Calculated properties

1. SnSi5C6 (C2), neutral Si-on-C antisite (site 3 of 3), 36-atom cell, from the pure elements: PBEsol formation enthalpy 3.0 eV